With DFT (r2SCAN), we obtain for BiMgTe2I in C2/m an enthalpy of formation of -0.68 eV per atom.

Calculations on CsHfO5H5 in P-1 with DFT (r2SCAN) yield an enthalpy of formation of -1.83 eV per atom.